crystal; functional; result
HfO2 (101) [P42/nmc]/GaN (10-10) [P63mc] stack, coincidence cell 2; r2SCAN+rVV10; "work per unit area to separate the interface into two free surfaces 1.51 J/m²; shortest interatomic distance across the interface 1.83 Å; interfacial dipole -0.304 eV"
PbTiO3 (210) [P4mm]/MoO3 (100) [Pnma] stack; r2SCAN+rVV10; "work per unit area to separate the interface into two free surfaces 0.555 J/m²; shortest interatomic distance across the interface 2.07 Å; interfacial dipole -0.661 eV"
Fm-3m BaF2(111) on P-3m1 SrMg2As2(0001); r2SCAN+rVV10; "work per unit area to separate the interface into two free surfaces 1.23 J/m²; shortest interatomic distance across the interface 1.98 Å; interfacial dipole -1.49 eV"
KF (100) [Fm-3m]/BaO2 (001) [I4/mmm] junction; r2SCAN+rVV10 with HSE06 band edges; "VBO (KF relative to BaO2) -3.55 eV; CBO (KF relative to BaO2) 0.993 eV"